## As4BaIn4Sr (space group P-3m1), neutral V_As defect (site 2 of 2), calculated in a cell of 30 atoms
GGA-PBE results
calculated energy gap between occupied and unoccupied states: 0.000 eV

## B1 lead selenide, neutral Pb_i defect, calculated in a cell of 32 atoms
AM05 results
calculated energy gap between occupied and unoccupied states: 0.000 eV

## InGa5As5Sb (space group P3m1), neutral Sb-on-Ga antisite (site 5 of 5), 36-atom cell
r²SCAN results
calculated energy gap between occupied and unoccupied states: 0.000 eV

## InGaN2 (space group R3m)
revPBE results
calculated energy gap between occupied and unoccupied states: 0.142 eV

## Ga4SSe3 (space group P3m1), Pb_Ga defect (site 3 of 4), 25% Pb doping
PBE+D3 results
calculated energy gap between occupied and unoccupied states: 0.000 eV

## Ge3Si (space group P-6m2), In_Ge defect (site 1 of 3), 1/24 substitution
GFN1-xTB (tight binding) results
calculated energy gap between occupied and unoccupied states: 0.000 eV

## trigonal Te (space group P3221), neutral Te vacancy, under +1.6% of biaxial strain in the (0001) plane, 27-atom cell
r2SCAN+rVV10 results
calculated energy gap between occupied and unoccupied states: 0.000 eV

## PbSi4C5 (space group R3m)
GGA-PBE results
calculated energy gap between occupied and unoccupied states: 0.084 eV

## SnSi5 (space group Fmm2), Ge substituting for Si (site 6 of 7), 1 in 30
HSE results
remark: doubtful
calculated energy gap between occupied and unoccupied states: 0.716 eV

## Li2NbBiO6 (space group R3)
HSE results
calculated energy gap between occupied and unoccupied states: 2.913 eV

## AlGaSb2 (space group R3m), neutral Ga_Sb defect (next to 3 Al and 1 Ga), calculated in a cell of 28 atoms
AM05 results
calculated energy gap between occupied and unoccupied states: 0.000 eV

## Al3NPAs (space group P3m1)
r²SCAN results
calculated energy gap between occupied and unoccupied states: 0.000 eV

## C (carbon), P_C defect in a sheet, 1.39% P doping
PW91 results
calculated energy gap between occupied and unoccupied states: 0.000 eV

## CdGa2SnO6 (space group P-3m1), neutral Sn-on-Ga antisite, 30-atom cell
GGA-PBEsol results
calculated energy gap between occupied and unoccupied states: 0.000 eV

## AsIn3P2 (space group P3m1), neutral V_P defect (site 1 of 2), calculated in a cell of 24 atoms
HSE results
calculated energy gap between occupied and unoccupied states: 0.000 eV

## Ge9Si (space group Cm), neutral V_Ge defect (site 4 of 9), calculated in a cell of 30 atoms
GGA-PBE results
calculated energy gap between occupied and unoccupied states: 0.000 eV

## In2Al2N3As (space group Pm), Ge substituting for As, 1 in 4
GGA-PBE results
calculated energy gap between occupied and unoccupied states: 0.000 eV

## Li2O2Pd (space group Immm), N_O defect, 4.17% N doping
LDA results
calculated energy gap between occupied and unoccupied states: 0.412 eV

## β-HgS (space group F-43m), Te substituting for S, 1 in 16
LAK results
calculated energy gap between occupied and unoccupied states: 0.000 eV

## Al8P3As5 (space group Pm), neutral Al-on-As antisite (site 3 of 5), 32-atom cell
HSE results
calculated energy gap between occupied and unoccupied states: 0.000 eV

## AsIn4P2Sb (space group R3m), Ge_In defect (next to 3 P and 1 Sb), 1/16 substitution
r2SCAN+D3(BJ) results
calculated energy gap between occupied and unoccupied states: 0.000 eV

## Hf2N2O (space group I4/mmm), neutral V_N defect, calculated in a cell of 25 atoms
GGA-PBE results
calculated energy gap between occupied and unoccupied states: 0.000 eV

## Pb4S3Se (space group R-3m)
GGA-PBEsol results
calculated energy gap between occupied and unoccupied states: 0.180 eV

## SSn3Te2 (space group P-3m1), Na_Sn defect (next to 6 Te), 1/12 substitution
WC results
calculated energy gap between occupied and unoccupied states: 0.000 eV